DFT results

| formula | space group | system | theory | remark | result |
|---|---|---|---|---|---|
| gaseous butylamine (BuNH2) | - | N atom (bonded to 2 H and C), isolated molecule | RPBE ΔSCF on r²SCAN+rVV10 geometries | - | N 1s BE (vs. E_vac, one-point calibration to experiment) 404.71 eV; N 1s binding energy shift relative to N bonded to 3 H in gas-phase NH3 -0.81 eV |
| ZrO2 in the polar orthorhombic Pca2_1 structure with Al replacing 3.12% and Y replacing 3.12% of the cations, charge-balanced by vacancies on 1.56% of the O sites | - | stress-free, one quasi-random Zr30AlYO63 cell, single domain, axis 1 the long one and 3 along the polarization as counted from fluorite | r²SCAN+rVV10 | not checked against measurements | e33 -1.63 C/m²; e31 -1.65 C/m²; e32 -1.78 C/m²; e15 -0.20 C/m²; e24 0.80 C/m² |
| bare Ru(0001) | - | reaction [C4H7O]* + MoCl5 → Cl* + [C4H7O]MoCl4* at a full inhibitor layer of butanal (bound by butanal → C4H7O* + ½ H2; 3.8 per nm²), 1.57 nm² cell, gas at 10 Pa | transition-state theory on r²SCAN+rVV10 | not checked against measurements; from a constrained structure, not a true saddle; the rate leaves out the wait in a deeper state, so may be far too fast; the top may be a constrained point on the way into the layer; with estimated vibrations | lg(k_rev/s⁻¹), T = 400 °C -2.3; log10 of the reactive sticking probability at 400 °C 0.0 |
| ZrO2 in the monoclinic P21/c phase with cation-site fractions of 6.25% Y and 3.12% Ti and a compensating O-site vacancy fraction of 1.56% | - | stress-free, one quasi-random Zr29Y2TiO63 cell | DFT (PBEsol) | not checked against measurements | minimum pseudocubic lattice parameter 5.153 Å; intermediate axis length of the pseudocubic unit cell 5.211 Å; longest edge of the pseudocubic cell 5.301 Å |
| amorphous AlN network | - | reaction Al-N + H2 → Al-H + H-N of one molecule with one Al-N bond, mean over 2 typical bonds | r²SCAN+rVV10 | barely checked against measurements; a learned potential made the glass; probably about 0.2 eV too low, to judge by coupled cluster on molecules; the search is unsure in glasses with a metal; many such bonds gave no path; the molecule may have easier ways to react; at some sites the attacked bond doesn't fully break | TS energy (relative to the isolated molecule and bare glass) 2.42 eV |
| SiH(NMe2)3 adsorbed on Si(111), with one CH3 on each top Si atom | - | coverage 0.87 per nm², intact | r²SCAN+rVV10 in VASP | not checked against measurements | electronic adsorption energy ΔE_ads, exothermic negative -0.50 eV |
| two-atom system of uncharged Sc and Tl in free space | - | lowest electronic state found, classical scattering by the repulsive part of the potential, by centre-of-mass energy | scalar-relativistic r²SCAN | not checked against measurements | momentum-transfer cross section at 100 eV 4.84 Å²; momentum-transfer cross section at 300 eV 2.95 Å²; momentum-transfer cross section at 1000 eV 1.60 Å²; momentum-transfer cross section at 3000 eV 0.847 Å² |
| monoclinic HfO2 | P2_1/c | Mo_Hf, charge -2, spin 1, about C1 symmetry, nucleus: O with 3 Hf at 2.08 to 2.23 Å and 1 Mo at 2.29 Å, 2.29 Å from the atom with the most spin | r²SCAN on HSE06 geometries | this charge is never the stable one | ¹⁷O quadrupolar coupling constant C_Q -1.59 MHz; ∫(ρ↑ − ρ↓) dV over the atom's Voronoi cell 0.026 electrons |
| N solute at the fcc Rh Σ7 (321)[-111] STGB | - | interstitial, 1.23 solute atoms per nm² | LAK + Landauer transport | the same calculation in r2SCAN missed its lab check on pure metals' clean boundaries; may not be converged | RA_doped − RA_clean -0.006 fΩ m²; resistance-area product 0.489 fΩ m²; mean reflection coefficient for electrons 53.2 %; area-normalised Landauer conductance, G/A 1.089 ×10¹⁵ S/m² |
| monoclinic Hf0.5Zr0.5O2 (P21/c) alloyed with Ce at 6.25% of the metal sites | - | clamped to the polar phase's (111) plane at +1% biaxial strain, in its own lowest orientation, one quasi-random Hf15Zr15Ce2O64 cell | r²SCAN+rVV10 | not checked against measurements | mean static k value at fixed strain 21.0; static κ normal to the film at fixed strain, with the long axis about 55° and the 2-fold axis about 55° off the film normal and the normal in the obtuse angle 22.2; one third of the trace of the optical dielectric tensor 5.04; lowest eigenvalue of the clamped static dielectric tensor 18.7; intermediate principal static dielectric constant at constant strain 21.3; largest eigenvalue of the static dielectric tensor at fixed strain 22.8 |
| bare monoclinic ZrO2(-111) | - | reaction Zr* + 2 BCl3(g) → [2 B in Zr's place, with 2 Cl adsorbed]* + ZrCl4(g) at a top Zr atom (originally bonded to 6 O), 1.33 nm² cell | rev-vdW-DF2//r²SCAN+rVV10 | not checked against measurements | ΔE_conv -4.42 eV |
| Co | Fm-3m | freestanding (100) thin film (t = 1.73 nm), 10 atomic layers | DFT (PBEsol) | - | N(E_F) 1.16 states/(eV atom) |
| CH3NCH2* on Co/Si-terminated CoSi(100) | - | - | r²SCAN+rVV10//rev-vdW-DF2 | the same calculation in rev-vdW-DF2 missed its lab check on binding energies; the slab's lower magnetic state isn't used | G_ads (harmonic), 10 Pa, 200 °C -0.72 eV; G_ads (harmonic), 10 Pa, 300 °C -0.44 eV; G_ads (harmonic), 10 Pa, 400 °C -0.16 eV |
| wurtzite Al0.67Sc0.33N doped with 16.7% Ga on the cation sites | - | stress-free, one quasi-random Al24Sc16Ga8N48 cell | r²SCAN+rVV10 | - | effective CN of N 3.8; average bond distance of N to its bonded neighbors 1.956 Å |
| α-Al2O3 | R-3c | N_O, charge +2, C1 symmetry | RPBE at r²SCAN's lattice | - | length of the defect's N-O bond 1.502 Å |
| BPSG (Si28B6P4O75 model, Si:B:P = 14:3:2) | - | reaction B-O + HCl → B-Cl + H-O of one molecule with one B-O bond, at one 1.35 Å bond picked as typical, with the attacked B bonded to 3 O, and the leaving O to 1 B and 1 Si at an angle of 142° to the bond, at the transition state | r²SCAN+rVV10 | the glass is a bond-switching model; the highest of 2 saddles | imaginary frequency (rest of the glass fixed) 462 cm-1; leaving-group distance d(B–O_lg) at the attacked B 1.54 Å; B···Cl separation of the attacked centre and the guest molecule's Cl 2.30 Å; distance between the attacking molecule's chlorine and the transferring hydrogen 1.73 Å; r(leaving O···transferred H) 1.08 Å |